Calculated properties

Ti$_{6}$RhZn intermetallic [No. 200]; DFT-PBE; E$_{form}$ -0.3 eV/atom
Li3AuS2 [P42/mcm]; DFT-r2SCAN; E$_{form}$ -1.2 eV/atom
lithium magnesium fluoride (LiMgF$_{3}$) [No. 167]; r²SCAN0; E$_{form}$ -3.6 eV/atom
CuCdO$_{2}$Br [No. 63]; r²SCAN+rVV10; E$_{form}$ -0.9 eV/atom
UPS [No. 51]; DFT-r2SCAN; E$_{form}$ -1.5 eV/atom
potassium lutetium gold oxide (KLu$_{2}$AuO$_{4}$) [No. 187]; r²SCAN+rVV10; E$_{form}$ -2.8 eV/atom
ordered Hg$_{0.25}$Zn$_{0.75}$ [No. 166]; DFT-r2SCAN; E$_{form}$ 0.1 eV/atom
Cs$_{5}$S$_{2}$Cl [No. 19]; r²SCAN+rVV10; E$_{form}$ -1.5 eV/atom
ordered Na$_{1.6}$Li$_{0.4}$O [No. 166]; DFT-r2SCAN; E$_{form}$ -1.4 eV/atom
cesium copper vanadium selenide (Cs$_{2}$CuVSe$_{4}$) [No. 70]; DFT-PBE; E$_{form}$ -0.9 eV/atom
sodium titanium sulfide (Na$_{2}$TiS$_{3}$) [No. 12]; r²SCAN+rVV10; E$_{form}$ -1.5 eV/atom
zinc indium phosphide (Zn$_{4}$InP) [No. 216]; DFT-HSE06; E$_{form}$ 0.3 eV/atom
cesium potassium europium fluoride (Cs$_{2}$KEuF$_{6}$) [No. 225]; DFT-PBE; E$_{form}$ -3.1 eV/atom
yttrium boride (YB$_{12}$) [No. 225]; DFT-r2SCAN; E$_{form}$ -0.3 eV/atom
lutetium zirconium chloride (LuZrCl$_{7}$) [No. 12]; DFT-PBE; E$_{form}$ -2.0 eV/atom
SbAsO$_{3}$ [No. 14]; DFT-PBE; E$_{form}$ -1.3 eV/atom
manganese bromide (MnBr$_{2}$) [No. 12]; r²SCAN+rVV10; E$_{form}$ -1.2 eV/atom [measured: MnBr2 (trigonal, P-3m1): formation enthalpy = -379 kJ/mol (298 K)]
barium strontium antimonide (BaSrSb) [No. 139]; r²SCAN+rVV10; E$_{form}$ -1.1 eV/atom
strontium lanthanum cobalt oxide (SrLa$_{3}$Co$_{2}$O$_{8}$) [No. 8]; PBE+U; E$_{form}$ -2.8 eV/atom
CaFe2S4 [Pmna]; DFT-r2SCAN; E$_{form}$ -1.0 eV/atom
Y$_{2}$Pt$_{3}$Al intermetallic [No. 166]; DFT-r2SCAN; E$_{form}$ -1.2 eV/atom
W [Im-3m], no spin; DFT-r2SCAN; E$_{form}$ 0.0 eV/atom
Cs2Au2ICl5 [I4mm]; r²SCAN+rVV10; E$_{form}$ -1.2 eV/atom
CdO [P63/mmc]; r²SCAN+rVV10; E$_{form}$ -1.2 eV/atom [measured: CdO (Fm-3m): formation enthalpy = -254.6 kJ/mol (298 K)]